Relaxed structures from a DFT study of interstitial Ti at the 30° Shockley partial in Ge (Fd-3m)

They can include metastable forms and reference structures, such as a clean host or a free molecule. Learned potentials proposed many of the starting structures, and made any amorphous part.

The defect in the dipole's cell (Ge576Ti, charge -2), relaxed in r2SCAN:
577
Lattice="21.4749 -19.7064 0.976 20.3655 19.7064 -0.8394 0 0 16.0607" pbc="T T T"
Ge 12.514 9.423 -0.348
Ge 28.773 10.245 -0.272
Ge 17.228 6.136 -0.166
Ge 26.496 6.96 -0.177
Ge 19.527 9.417 -0.154
Ge 26.472 9.409 -0.189
Ge 14.85 10.248 -0.233
Ge 14.874 12.725 -0.231
Ge 17.285 3.68 -0.087
Ge 24.252 3.682 -0.069
Ge 24.191 6.136 -0.128
Ge 19.547 6.958 -0.132
Ge 21.846 10.233 -0.143
Ge 21.853 12.692 -0.121
Ge 17.218 13.523 -0.14
Ge 24.168 13.512 -0.142
Ge 17.28 15.984 -0.066
Ge 24.204 15.969 -0.078
Ge 21.948 2.859 -0.044
Ge 19.622 16.81 -0.029
Ge 19.751 -0.415 0.091
Ge 15.2 0.404 0.086
Ge 22.051 0.404 0.067
Ge 17.587 -3.686 0.228
Ge 12.935 -0.431 0.173
Ge 12.969 -2.9 0.302
Ge 26.876 -2.868 0.261
Ge 31.665 -3.585 0.439
Ge 10.744 -6.298 0.477
Ge 31.663 -6.081 0.514
Ge 10.738 -3.892 0.471
Ge 8.41 -7.029 0.589
Ge 6.14 -2.898 0.704
Ge 34.034 -2.807 0.828
Ge 6.198 -0.414 0.87
Ge 3.942 0.425 0.963
Ge 41.312 -0.427 1.102
Ge 39.036 0.419 1.158
Ge 4.231 2.881 1.193
Ge 34.279 -0.347 1.252
Ge 6.597 3.683 1.27
Ge 6.646 6.149 1.363
Ge 34.567 3.771 1.55
Ge 34.583 6.213 1.569
Ge 8.995 6.937 1.576
Ge 11.345 10.267 1.632
Ge 32.258 3.006 1.738
Ge 13.712 6.13 1.745
Ge 29.932 7.052 1.726
Ge 29.931 9.481 1.731
Ge 9.595 -0.65 1.803
Ge 11.437 2.805 1.758
Ge 13.755 3.666 1.844
Ge 27.655 6.16 1.831
Ge 16.042 6.95 1.82
Ge 16.034 9.412 1.781
Ge 18.359 10.234 1.849
Ge 25.314 10.226 1.829
Ge 25.312 12.676 1.848
Ge 18.465 2.862 1.948
Ge 27.692 3.706 1.896
Ge 20.714 6.137 1.888
Ge 23.028 6.954 1.881
Ge 23.002 9.409 1.864
Ge 18.378 12.695 1.869
Ge 20.703 13.514 1.897
Ge 30.077 -0.394 2.015
Ge 25.404 2.866 1.953
Ge 20.777 3.681 1.955
Ge 20.757 15.973 1.969
Ge 23.079 16.803 1.956
Ge 16.289 -0.417 2.146
Ge 23.227 -0.42 2.081
Ge 18.59 0.409 2.1
Ge 25.514 0.41 2.054
Ge 18.778 -16.818 2.202
Ge 21.093 -15.985 2.174
Ge 21.064 -3.691 2.211
Ge 16.421 -2.871 2.236
Ge 23.373 -2.874 2.213
Ge 11.747 0.382 2.154
Ge 21.141 -13.526 2.252
Ge 16.523 -12.679 2.325
Ge 23.465 -12.709 2.264
Ge 16.524 -10.231 2.348
Ge 23.481 -10.248 2.293
Ge 18.836 -9.416 2.299
Ge 25.809 -9.434 2.339
Ge 18.811 -6.963 2.287
Ge 25.798 -6.971 2.317
Ge 21.123 -6.147 2.27
Ge 14.128 -3.704 2.308
Ge 28.081 -3.681 2.305
Ge 32.243 0.636 2.311
Ge 14.171 -6.155 2.366
Ge 28.126 -6.147 2.394
Ge 9.579 -3.006 2.445
Ge 30.4 -2.82 2.382
Ge 30.492 -10.284 2.501
Ge 11.883 -9.427 2.5
Ge 11.875 -6.996 2.508
Ge 32.842 -6.953 2.551
Ge 7.254 -6.221 2.619
Ge 35.191 -6.16 2.747
Ge 7.275 -3.781 2.659
Ge 35.24 -3.69 2.808
Ge 7.564 0.373 2.8
Ge 37.61 -2.895 2.927
Ge 2.847 -0.432 2.971
Ge 0.571 0.413 3.025
Ge 37.904 -0.438 3.142
Ge 35.646 0.396 3.195
Ge 7.796 2.822 3.257
Ge 35.707 2.871 3.491
Ge 10.172 6.069 3.618
Ge 33.43 7.012 3.599
Ge 10.167 3.576 3.693
Ge 31.102 3.884 3.714
Ge 31.094 6.291 3.717
Ge 12.507 6.929 3.725
Ge 12.514 9.41 3.665
Ge 26.498 6.972 3.845
Ge 26.472 9.422 3.833
Ge 14.858 10.212 3.775
Ge 28.777 10.255 3.764
Ge 14.886 12.672 3.774
Ge 14.953 2.855 3.897
Ge 28.874 2.883 3.884
Ge 17.276 3.679 3.935
Ge 17.218 6.139 3.854
Ge 24.194 6.14 3.893
Ge 19.541 6.957 3.888
Ge 19.524 9.417 3.865
Ge 21.845 10.234 3.875
Ge 21.858 12.693 3.897
Ge 17.216 13.508 3.879
Ge 24.177 13.512 3.874
Ge 24.225 15.971 3.937
Ge 28.916 0.411 4.012
Ge 21.949 2.861 3.978
Ge 24.25 3.686 3.958
Ge 17.276 15.969 3.954
Ge 19.611 16.801 3.991
Ge 19.785 -0.415 4.103
Ge 26.644 -0.417 4.09
Ge 15.075 0.404 4.135
Ge 22.079 0.407 4.085
Ge 22.223 -16.822 4.169
Ge 17.636 -15.983 4.232
Ge 24.558 -15.993 4.188
Ge 17.592 -3.695 4.242
Ge 24.555 -3.698 4.24
Ge 19.893 -2.87 4.21
Ge 17.671 -13.526 4.306
Ge 24.619 -13.532 4.272
Ge 19.985 -12.702 4.27
Ge 26.957 -12.721 4.337
Ge 19.992 -10.244 4.301
Ge 22.312 -9.428 4.299
Ge 22.291 -6.97 4.285
Ge 24.612 -6.157 4.309
Ge 17.649 -6.148 4.297
Ge 12.97 -2.899 4.327
Ge 26.868 -2.868 4.276
Ge 12.767 -0.455 4.251
Ge 26.984 -10.251 4.358
Ge 15.365 -9.418 4.366
Ge 15.343 -6.969 4.357
Ge 29.332 -6.956 4.425
Ge 31.688 -3.612 4.441
Ge 13.068 -10.262 4.457
Ge 29.322 -9.438 4.481
Ge 10.692 -6.157 4.509
Ge 31.671 -6.103 4.522
Ge 10.679 -3.697 4.508
Ge 8.401 -7.009 4.62
Ge 6.184 -2.93 4.714
Ge 34.084 -2.875 4.823
Ge 6.398 -0.464 4.828
Ge 4.096 0.402 4.944
Ge 32.32 0.61 4.892
Ge 41.25 -0.433 5.147
Ge 34.478 -0.439 5.157
Ge 38.973 0.405 5.206
Ge 4.252 2.871 5.197
Ge 6.609 3.672 5.266
Ge 6.652 6.141 5.368
Ge 34.604 3.76 5.538
Ge 32.316 2.959 5.591
Ge 34.597 6.201 5.577
Ge 8.998 6.929 5.586
Ge 11.342 10.253 5.645
Ge 11.405 2.79 5.79
Ge 13.699 6.121 5.769
Ge 27.663 6.154 5.846
Ge 16.032 6.949 5.846
Ge 29.953 7.018 5.76
Ge 16.026 9.414 5.811
Ge 29.943 9.455 5.758
Ge 30.281 -0.383 5.929
Ge 13.736 3.651 5.867
Ge 27.719 3.7 5.892
Ge 20.714 6.137 5.905
Ge 23.026 6.955 5.899
Ge 22.998 9.409 5.882
Ge 18.355 10.233 5.87
Ge 25.309 10.225 5.851
Ge 18.375 12.696 5.891
Ge 25.305 12.673 5.874
Ge 20.703 13.516 5.913
Ge 18.466 2.863 5.963
Ge 25.423 2.863 5.969
Ge 20.776 3.682 5.973
Ge 20.759 15.975 5.983
Ge 23.084 16.806 5.966
Ge 16.321 -0.42 6.114
Ge 23.228 -0.42 6.117
Ge 18.611 0.409 6.088
Ge 25.521 0.407 6.096
Ge 18.754 -16.828 6.218
Ge 21.076 -15.989 6.194
Ge 21.064 -3.692 6.229
Ge 16.424 -2.876 6.242
Ge 23.374 -2.875 6.231
Ge 21.132 -13.53 6.268
Ge 16.531 -12.683 6.329
Ge 23.457 -12.707 6.281
Ge 23.478 -10.246 6.308
Ge 18.836 -9.418 6.315
Ge 18.81 -6.964 6.306
Ge 25.802 -6.967 6.329
Ge 21.123 -6.148 6.288
Ge 14.133 -3.713 6.328
Ge 28.096 -3.672 6.31
Ge 11.579 0.361 6.279
Ge 16.526 -10.234 6.359
Ge 25.808 -9.433 6.355
Ge 14.176 -6.165 6.37
Ge 28.133 -6.144 6.402
Ge 30.429 -2.826 6.371
Ge 30.489 -10.295 6.514
Ge 11.896 -9.462 6.467
Ge 11.885 -7.024 6.46
Ge 32.833 -6.974 6.569
Ge 9.544 -2.991 6.597
Ge 7.243 -6.222 6.652
Ge 35.199 -6.234 6.745
Ge 7.252 -3.786 6.715
Ge 35.259 -3.794 6.79
Ge 37.593 -2.916 6.946
Ge 2.889 -0.426 6.936
Ge 7.388 0.412 6.928
Ge 0.598 0.41 7.006
Ge 37.789 -0.445 7.179
Ge 35.502 0.39 7.227
Ge 9.528 -0.641 7.271
Ge 7.761 2.845 7.291
Ge 35.662 2.855 7.537
Ge 31.16 3.711 7.647
Ge 10.164 6.078 7.64
Ge 33.442 7.01 7.607
Ge 10.149 3.587 7.718
Ge 31.149 6.173 7.721
Ge 12.501 6.936 7.746
Ge 12.511 9.419 7.687
Ge 26.473 9.408 7.846
Ge 14.851 10.232 7.809
Ge 28.775 10.241 7.776
Ge 14.875 12.7 7.819
Ge 14.966 2.853 7.909
Ge 28.883 2.869 7.897
Ge 17.28 3.686 7.949
Ge 17.223 6.143 7.871
Ge 24.193 6.135 7.907
Ge 19.543 6.959 7.904
Ge 26.499 6.958 7.859
Ge 19.523 9.418 7.883
Ge 21.842 10.235 7.892
Ge 21.849 12.693 7.916
Ge 17.212 13.52 7.9
Ge 24.164 13.513 7.893
Ge 29.092 0.423 7.964
Ge 21.953 2.858 7.991
Ge 24.258 3.681 7.97
Ge 17.271 15.984 7.98
Ge 24.204 15.97 7.958
Ge 19.613 16.807 8.005
Ge 19.752 -0.416 8.127
Ge 26.775 -0.414 8.07
Ge 15.197 0.405 8.118
Ge 22.054 0.403 8.107
Ge 22.23 -16.825 8.175
Ge 17.604 -15.994 8.248
Ge 24.565 -15.998 8.191
Ge 19.889 -2.871 8.226
Ge 12.933 -0.43 8.205
Ge 17.658 -13.532 8.32
Ge 24.618 -13.538 8.28
Ge 19.977 -12.708 8.286
Ge 26.957 -12.736 8.347
Ge 19.991 -10.248 8.316
Ge 22.312 -9.428 8.315
Ge 22.298 -6.968 8.299
Ge 24.62 -6.152 8.322
Ge 17.639 -6.147 8.313
Ge 17.586 -3.691 8.258
Ge 24.568 -3.691 8.252
Ge 12.968 -2.899 8.333
Ge 26.891 -2.869 8.286
Ge 26.976 -10.267 8.371
Ge 15.362 -9.425 8.379
Ge 15.333 -6.975 8.373
Ge 29.308 -6.985 8.439
Ge 31.632 -3.674 8.445
Ge 13.054 -10.246 8.471
Ge 29.31 -9.459 8.494
Ge 10.744 -6.298 8.505
Ge 31.635 -6.145 8.538
Ge 10.738 -3.892 8.501
Ge 8.411 -7.031 8.63
Ge 34.019 -3.044 8.742
Ge 6.138 -2.894 8.74
Ge 6.201 -0.412 8.908
Ge 34.249 -0.652 9.04
Ge 3.945 0.425 9.003
Ge 41.272 -0.427 9.143
Ge 38.972 0.399 9.199
Ge 4.229 2.882 9.222
Ge 6.595 3.682 9.301
Ge 6.644 6.148 9.394
Ge 34.6 3.763 9.618
Ge 34.585 6.209 9.608
Ge 8.993 6.935 9.608
Ge 32.277 2.902 9.666
Ge 29.974 6.98 9.744
Ge 11.34 10.265 9.668
Ge 9.598 -0.649 9.836
Ge 11.436 2.807 9.791
Ge 13.71 6.133 9.78
Ge 16.027 9.422 9.832
Ge 29.952 9.429 9.753
Ge 13.753 3.668 9.877
Ge 27.737 3.692 9.918
Ge 20.713 6.136 9.92
Ge 27.675 6.144 9.854
Ge 16.038 6.958 9.862
Ge 23.027 6.954 9.912
Ge 23.002 9.408 9.895
Ge 18.355 10.238 9.887
Ge 25.313 10.225 9.86
Ge 18.371 12.699 9.908
Ge 25.313 12.675 9.88
Ge 20.697 13.519 9.932
Ge 30.153 -0.406 10.047
Ge 18.463 2.861 9.978
Ge 25.439 2.857 9.975
Ge 20.775 3.68 9.985
Ge 20.749 15.978 10.004
Ge 23.072 16.805 9.989
Ge 23.269 -0.419 10.102
Ge 18.587 0.407 10.13
Ge 25.578 0.402 10.071
Ge 18.768 -16.833 10.208
Ge 21.086 -15.987 10.202
Ge 21.07 -3.69 10.24
Ge 23.384 -2.874 10.242
Ge 16.287 -0.419 10.176
Ge 11.748 0.384 10.187
Ge 32.406 0.433 10.217
Ge 21.132 -13.527 10.283
Ge 16.527 -12.685 10.346
Ge 23.46 -12.711 10.294
Ge 23.478 -10.249 10.323
Ge 18.837 -9.418 10.328
Ge 18.813 -6.963 10.315
Ge 25.797 -6.972 10.347
Ge 21.127 -6.146 10.299
Ge 14.128 -3.71 10.336
Ge 28.088 -3.687 10.332
Ge 16.42 -2.875 10.265
Ge 16.523 -10.234 10.375
Ge 25.806 -9.437 10.369
Ge 14.172 -6.163 10.391
Ge 28.126 -6.153 10.422
Ge 30.412 -2.842 10.396
Ge 30.487 -10.287 10.534
Ge 11.893 -9.452 10.504
Ge 11.879 -7.014 10.524
Ge 9.579 -3.006 10.474
Ge 32.829 -6.957 10.591
Ge 7.253 -6.218 10.651
Ge 7.276 -3.779 10.691
Ge 35.177 -6.162 10.79
Ge 35.203 -3.691 10.833
Ge 7.569 0.376 10.833
Ge 37.564 -2.862 10.95
Ge 2.833 -0.43 11.002
Ge 35.396 0.335 10.983
Ge 0.552 0.415 11.053
Ge 37.738 -0.376 11.178
Ge 7.797 2.825 11.288
Ge 33.428 7.034 11.623
Ge 35.826 3.033 11.695
Ge 10.168 3.58 11.726
Ge 31.163 3.772 11.735
Ge 10.173 6.075 11.651
Ge 31.133 6.211 11.748
Ge 12.512 9.421 11.703
Ti 33.611 1.965 11.804
Ge 12.507 6.937 11.76
Ge 14.848 10.244 11.825
Ge 28.788 10.238 11.776
Ge 14.866 12.718 11.834
Ge 14.952 2.853 11.927
Ge 28.897 2.861 11.922
Ge 17.218 6.137 11.887
Ge 24.201 6.135 11.915
Ge 19.54 6.956 11.918
Ge 26.508 6.962 11.866
Ge 19.524 9.416 11.896
Ge 26.48 9.414 11.855
Ge 21.844 10.235 11.904
Ge 21.858 12.694 11.926
Ge 17.203 13.533 11.909
Ge 24.177 13.513 11.903
Ge 28.994 0.407 12.045
Ge 21.957 2.859 11.999
Ge 17.275 3.677 11.965
Ge 24.261 3.68 11.973
Ge 17.248 15.999 11.978
Ge 24.225 15.972 11.966
Ge 19.591 16.813 12.018
Ge 19.796 -0.416 12.123
Ge 26.704 -0.413 12.122
Ge 22.094 0.404 12.099
Ge 22.22 -16.821 12.197
Ge 24.556 -15.99 12.216
Ge 19.897 -2.871 12.237
Ge 15.074 0.401 12.165
Ge 17.744 -15.918 12.274
Ge 17.678 -13.47 12.346
Ge 24.618 -13.529 12.303
Ge 19.999 -12.678 12.306
Ge 20 -10.224 12.334
Ge 22.32 -9.417 12.33
Ge 22.298 -6.96 12.316
Ge 17.65 -6.147 12.326
Ge 24.619 -6.149 12.34
Ge 17.594 -3.694 12.27
Ge 24.567 -3.691 12.27
Ge 26.886 -2.866 12.308
Ge 12.767 -0.457 12.281
Ge 26.957 -12.717 12.368
Ge 26.984 -10.248 12.389
Ge 15.367 -9.419 12.396
Ge 15.344 -6.97 12.385
Ge 12.971 -2.902 12.355
Ge 13.062 -10.245 12.481
Ge 29.322 -9.431 12.513
Ge 29.33 -6.947 12.459
Ge 10.697 -6.167 12.528
Ge 10.682 -3.706 12.532
Ge 31.659 -3.582 12.485
Ge 8.407 -7.022 12.639
Ge 31.664 -6.081 12.559
Ge 6.183 -2.927 12.742
Ge 34.033 -2.787 12.832
Ge 6.398 -0.462 12.854
Ge 4.096 0.406 12.967
Ge 41.202 -0.419 13.161
Ge 34.287 -0.315 13.207
Ge 38.911 0.431 13.224
Ge 4.253 2.875 13.225
Ge 6.611 3.677 13.296
Ge 6.656 6.147 13.398
Ge 9.002 6.941 13.617
Ge 34.588 3.955 13.691
Ge 34.558 6.35 13.655
Ge 11.345 10.279 13.68
Ge 11.406 2.79 13.821
Ge 32.295 3.057 13.836
Ge 13.701 6.121 13.799
Ge 29.957 7 13.771
Ge 16.026 9.418 13.841
Ge 29.945 9.442 13.769
Ge 13.737 3.65 13.897
Ge 27.717 3.696 13.921
Ge 20.718 6.135 13.93
Ge 27.663 6.149 13.87
Ge 16.032 6.951 13.876
Ge 23.03 6.952 13.921
Ge 23.003 9.406 13.906
Ge 18.355 10.239 13.896
Ge 25.313 10.221 13.873
Ge 18.374 12.703 13.911
Ge 25.309 12.67 13.898
Ge 20.702 13.52 13.938
Ge 18.47 2.859 13.987
Ge 25.422 2.861 13.989
Ge 20.779 3.679 13.995
Ge 20.755 15.98 14.004
Ge 23.081 16.808 13.991
Ge 16.325 -0.422 14.14
Ge 23.231 -0.419 14.136
Ge 30.233 -0.324 14.057
Ge 18.616 0.406 14.11
Ge 25.524 0.406 14.111
Ge 21.095 -15.979 14.229
Ge 18.777 -16.815 14.281
Ge 21.137 -13.52 14.303
Ge 23.462 -12.7 14.312
Ge 23.483 -10.24 14.34
Ge 18.843 -9.403 14.35
Ge 18.814 -6.952 14.337
Ge 21.127 -6.142 14.319
Ge 21.067 -3.687 14.258
Ge 16.425 -2.876 14.271
Ge 23.377 -2.872 14.259
Ge 11.58 0.36 14.309
Ge 16.532 -12.652 14.382
Ge 16.532 -10.209 14.398
Ge 25.812 -9.426 14.387
Ge 25.806 -6.96 14.363
Ge 14.177 -6.165 14.4
Ge 28.135 -6.13 14.439
Ge 14.134 -3.713 14.357
Ge 28.102 -3.66 14.351
Ge 30.418 -2.774 14.428
Ge 30.494 -10.279 14.546
Ge 11.892 -9.454 14.498
Ge 11.883 -7.019 14.488
Ge 32.441 0.666 14.5
Ge 32.836 -6.937 14.605
Ge 9.547 -2.997 14.623
Ge 7.247 -6.225 14.67
Ge 7.254 -3.788 14.738
Ge 35.175 -6.116 14.796
Ge 35.214 -3.628 14.864
Ge 37.59 -2.867 14.981
Ge 2.885 -0.424 14.951
Ge 0.594 0.416 15.012
Ge 7.389 0.412 14.955
Ge 37.795 -0.403 15.242
Ge 9.529 -0.645 15.296
Ge 35.498 0.447 15.295
Ge 7.762 2.846 15.32
Ge 35.674 2.909 15.576
Ge 10.15 3.588 15.748
Ge 10.166 6.081 15.669
Ge 33.401 7.085 15.687
Ge 31.078 3.804 15.832
Ge 31.104 6.242 15.784
Ge 12.503 6.939 15.774
Ge 14.969 2.851 15.937
Ge 28.832 2.877 15.947
Ge 28.972 0.419 16.023
Ge 26.692 -0.416 16.131
Ge 22.24 -16.821 16.21
Ge 24.574 -15.993 16.222
Ge 17.62 -15.972 16.299
Ge 24.626 -13.531 16.311
Ge 19.983 -12.698 16.321
Ge 19.996 -10.24 16.349
Ge 22.315 -9.425 16.347
Ge 22.296 -6.967 16.331
Ge 17.641 -6.14 16.345
Ge 24.56 -3.694 16.285
Ge 19.89 -2.868 16.255
Ge 17.666 -13.515 16.364
Ge 26.965 -12.724 16.377
Ge 26.988 -10.252 16.402
Ge 15.36 -9.409 16.419
Ge 15.335 -6.963 16.408
Ge 24.617 -6.152 16.355
Ge 13.038 -10.191 16.526
Ge 29.324 -9.432 16.527
Ge 29.33 -6.948 16.474
